DFT results

pristine AlN(101̄0), ordered monolayer of the phosphonic acid C11H25O4P (R-PO(OH)2 → RPO3H* + H*, R = 11-hydroxyundecyl, H* on a surface anion), Γ = 3.24 molecules nm⁻², 1/cell by rev-vdW-DF2 (remark: not checked against measurements; protons moved, so the layer isn't quite the equation's product) → monolayer formation energy per molecule from the uncoated substrate and the vapor (negative values favorable) -7.35 eV, area-normalized reaction energy with respect to the uncoated substrate and the vapor (negative values favorable) -23.8 eV/nm²
bare p(2×2) buckled-dimer (100) surface of silicon modified by adding 6.8 HF per square nanometer, recoil ejection of H from the surface, individual trajectory of hydrogen recoiling perpendicularly outward from 1.88 Å below the slab's highest atom, initial kinetic energy 3.729 eV, 1 H–Si bond to the surface, 0 K, 1.18 nm² cell by r2SCAN molecular dynamics → maximum restoring force on the H atom 3.05 eV/Å, outward z-displacement of H at max. force 0.53 Å, polar emission angle as the H comes clear of the surface 13 deg, parallel kinetic energy E_∥ of H on clearing the surface 0.01 eV, E_kin of the slab at the instant the ejected H clears the surface 0.04 eV, max atomic displacement (slab atoms, at the time of H escape) 0.08 Å
hydroxyl-terminated monoclinic HfO₂(1̄11) with 2.3 terminal and 2.3 bridged OH per nm², band of the Hf-O stretch of OH bonded to two Hf (mixed with the bend of OH bonded to two Hf; 2 modes per cell) at the reacting site after the step O-H* + TaCl5 → O-TaCl4* + HCl, 1.3 nm² per periodic cell by r2SCAN+rVV10 (remark: the product may have lower forms; less sure, as it couples to atoms that were held) → share of the assigned vibration in the band 70 %
monoclinic ZrO₂ (P2₁/c), Mg–vacancy defect pair (Mg_{Zr}–V_{O}), charge +1, spin 1/2, on the O site with 3 Zr at a mean 2.09 Å, about C1 symmetry, nucleus: O with 1 Mg at 2.19 Å and 2 Zr at 2.21 to 2.31 Å, with the most spin by r2SCAN on HSE06 geometries (remark: this charge is never the stable one; in a test radical the isotropic part was over 25% off the all-electron value) → ¹⁷O A_iso -89.8 MHz, anisotropic part b of the ¹⁷O hyperfine interaction (A∥ = a_iso + 2b) -115 MHz
α-Al2O3 (R-3c), Bi on Al's site, charge +1, spin 1/2, about C3 symmetry, nucleus: O with 3 Al at 1.84 to 1.98 Å and 1 Bi at 2.08 Å, 2.08 Å from the atom with the most spin, mean of 3 alike by HSE06 → smallest-magnitude principal value of the ¹⁷O hyperfine tensor -40.1 MHz, oxygen-17 hyperfine interaction tensor eigenvalue with the middle absolute value -40.2 MHz, largest-magnitude principal value of the ¹⁷O hyperfine tensor -136 MHz, core-polarisation term of the isotropic ¹⁷O HFCC 26.2 MHz
pristine RuO₂(110), ordered monolayer of the phosphonic acid C12H27O3P (R-PO(OH)2 → RPO3H* + H*, R = dodecyl, H* on a surface anion), Γ = 5.1 molecules nm⁻², 2/cell by BEEF-vdW on rev-vdW-DF2 geometries (remark: this kind of calculation missed its lab check; r2SCAN+rVV10's magnetism here may be an artefact; such changes were mostly too negative; not every molecule is bonded to the surface; protons moved, so the layer isn't quite the equation's product; without spin, though the layer may be magnetic) → work function difference (coated minus uncoated) -0.61 eV
AlAs (F4̄3m), perfect dislocation of pure screw character, b = 1/2⟨110⟩, ξ ∥ ⟨110⟩, most favourable core geometry identified, periodic array of dipoles with cores spaced 19 Å by r2SCAN (remark: the same calculation in HSE06 missed its lab check) → highest occupied level relative to the bulk VBM, over both cores (bulk band gap 1.81 eV) 0.62 eV, lowest unoccupied level relative to the bulk VBM (over both cores, bulk band gap 1.81 eV) 1.52 eV
an O vacancy near the interface of amorphous HfO2 on amorphous SiO2 (model 2), 1.8 Å into the amorphous HfO2 from interface 1, total charge 0, reaction: among the atoms of the O vacancy + H2, a step that breaks Hf-O, Hf-O, Hf-H, Hf-H, Hf-O and Hf-O and forms Hf-H, Hf-H, Hf-O and Hf-H by HSE06 (remark: one path at one site in one model; not checked against measurements) → energy of the initial state with respect to the neutral site plus free H₂ -0.89 eV, relative energy of the final state (zero: separated neutral site and H₂ gas molecule) -1.69 eV
IrSi (Pnma), dissolved Ag, rich limits set by the pure elements or spontaneous vacancies, ignoring other compounds by PBEsol on r2SCAN geometries (remark: the same calculation in r2SCAN missed its lab check; this route is in doubt) → equilibrium activation energy for diffusion by the Ir vacancy mechanism, relative to its most stable site (Ir-rich limit) 4.89 eV, activation energy for Ir-vacancy-mediated diffusion at equilibrium under Si-rich conditions, referenced to the most stable site 3.44 eV
amorphous In-Ga-Zn oxide (In:Ga:Zn = 1:2:1), Ga atom (neighbours O at 1.81, 1.83 and 1.86 Å; H at 1.61 Å; nearest metal Ga at 2.82 Å; 1.61 Å from the defect) at an O vacancy holding two H (charge 0; as two H on metals; the missing O was bonded to 2 Ga and 1 Zn; nearest metals Zn at 1.7 Å, Ga at 1.9 Å, Ga at 2.1 Å, Ga at 3.1 Å and Zn at 3.3 Å) by r2SCAN (remark: not checked against measurements; a learned potential made the glass; with the core hole its sign may differ) → initial-state Ga 1s core-level binding energy shift relative to the Ga average in the defect-free film 0.06 eV, initial-state gallium 1s core-electron binding energy minus that of the same atom without the defect 0.06 eV
the reaction Rh(CH2CHCH2)(CO)2* → Rh(CH2CHCH2)(CO)* + CO* on Rh(211) precovered with 7.5 CO per nm², 1.07 nm² cell by r2SCAN+rVV10//rev-vdW-DF2 (remark: the same calculation in rev-vdW-DF2 missed its lab check on clean surfaces' barriers; the slab's lower magnetic state isn't used; it binds differently on the clean surface) → TS energy shift, covered minus clean surface, gas-referenced 1.94 eV
BN (F-43m), B on N's site, net spin 2 μB at charge 0 and 1 μB at charge -1 by r2SCAN (remark: the spin is unsure; such values missed their lab check) → FWHM at 0 K of the luminescence from electron capture by a centre of charge 0 0.72 eV, photoluminescence linewidth at 0 K for recombination of a valence-band hole with the defect in charge state -1 0.66 eV
Cu(100) (clean surface), ordered monolayer of the alcohol C10H5F17O (R-OH → RO* + ½ H2, R = 1H,1H,2H,2H-perfluorodecyl), Γ = 2.63 molecules nm⁻², 1/cell by optB88-vdW on rev-vdW-DF2 geometries (remark: not checked against measurements; noisy by about 0.05 eV) → work function of the bare surface 4.84 eV
individual Pt adatom at the Ti(0001) B-step with triangular microfacets by transition-state theory on RPBE with PBEsol's prefactor (remark: the same calculation in r2SCAN+rVV10 missed its lab check on barriers) → adatom jump rate per path on the terrace at 25 °C 2e+09 s⁻¹, adatom jump rate per path on the terrace at 100 °C 8.1e+09 s⁻¹, adatom jump rate per path on the terrace at 250 °C 4e+10 s⁻¹, adatom jump rate per path on the terrace at 400 °C 9.7e+10 s⁻¹
Zr on Al sites at the (211) twin boundary in θ-CuAl₂, one segregated atom for every 0.74 nm² of boundary by r2SCAN (remark: not checked against measurements) → Δ(2γ_int) per solute atom in the Rice-Wang model, solute at its most stable site on either fracture surface (negative = embrittling) 0.31 eV, change in ideal work of separation per area, solute in its most stable free-surface site on either side 0.07 J/m2, FS segregation energy of the solute from a substitutional site in bulk CuAl₂, minimum-energy site on either fracture surface (negative = bound) -0.08 eV
cubic Y2O3 (Ia-3), Al on Y's site next to a vacancy of O, charge +1, spin 1/2, on the Y site with 6 O at a mean 2.28 Å, about C1 symmetry, nucleus: Al with 4 O at 1.83 to 1.88 Å, part of the defect, 3.72 Å from the atom with the most spin by HSE06 (remark: the isotropic part lacks core polarization) → ²⁷Al isotropic hyperfine coupling constant -5.73 MHz, ²⁷Al anisotropic hyperfine constant b (A∥ = a + 2b) 0.83 MHz
(111)-oriented HfN surface (Fm3̄m), 3.20 × 5.54 Å² cell, 15.7 Å slab cleaved along a stepped path by r2SCAN (remark: r2SCAN probably overstates the clean faces' magnetism) → workfunction 4.81 eV [observed: HfN (Fm-3m): work function 3.7 eV]
amorphous In-Ga oxide (In:Ga = 1:1), O atom (bonded to 1 In and 2 Ga; 2.97 Å from the defect) at an O vacancy holding one H (charge +1; as H on metal; the missing O was bonded to 1 In and 2 Ga; nearest metals Ga at 1.6 Å, In at 2.1 Å, Ga at 2.1 Å, In at 3.5 Å and Ga at 3.7 Å) by r2SCAN (remark: not checked against measurements; a learned potential made the glass; without the cell's charged background, about 0.2 eV higher per unit of positive charge; with the core hole its sign may differ) → initial-state O 1s core-level binding energy shift relative to the O average in the defect-free film 0.49 eV, initial-state oxygen 1s core-electron binding energy minus that of the same atom without the defect 0.33 eV
stibnite Sb₂S₃ (Pnma), S-site As (As_{S}), Wyckoff position 4c, coordinated by 3 Sb at an average distance of 2.72 Å by HSE06 (remark: a further charge may be stable; not checked against measurements) → highest thermodynamically stable charge state 5 e, minimum stable charge q_min -1 e
bilayer of α-In2Se3-type Al2Se3 (fourfold side down) sliding from AbBcA BcCaB to AbBcA CaAbC stacking, anion positions in capital letters, lowest atomic plane first by LDA (remark: not checked against measurements; rough, as the gap is nearly or fully closed; the LDA lacks long-range dispersion) → interlayer binding energy (in AbBcA BcCaB stacking) 8.97 meV/Å²
amorphous Ga2O3, O atom (bonded to 3 Ga; 3.55 Å from the defect) at interstitial H (charge -1; as a hydroxyl; nearest metals Ga at 2.5 Å, Ga at 2.5 Å, Ga at 2.7 Å, Ga at 3.2 Å and Ga at 3.2 Å) by r2SCAN (remark: such values missed their lab check; a learned potential made the glass; metals trap two of the electrons) → ¹⁷O quadrupolar coupling constant C_Q 5.46 MHz, EFG asymmetry parameter η 0.25
MoP (P6̄m2), Mo-site Na (Na_{Mo}), chemical-potential range limited by precipitation of the pure elements or by vacancies forming spontaneously, without other compounds as competing phases by r2SCAN (remark: not checked against measurements) → Na impurity formation energy in the Mo-rich limit, referenced to bulk Na 2.46 eV, Na impurity formation energy in the P-rich limit, referenced to bulk Na 1.05 eV
Ir interstitial in a-GeO₂, q = 0, ensemble mean over amorphous models, lowest-energy site in each by r2SCAN (remark: this method missed its lab check; a learned potential made the glass) → distance from Ir to its nearest neighbor 1.92 Å
adsorbate-free Co (0001) facet, surface Co atom (bonded to 9 Co, and to C of the adsorbate; 0.1 Å above the adsorbate-free surface's top heavy atom; one of 3 alike) beside the adsorbed product of the step InMe3 → InMe2* + Me*, at a coverage of 1.19/nm² by PBEsol ΔSCF on r2SCAN+rVV10 geometries (remark: its lab check passed, but had no case like this; the product may have lower forms; about the mean of a spin-split line) → Co 2p3/2 core-level shift with respect to the substrate line -0.14 eV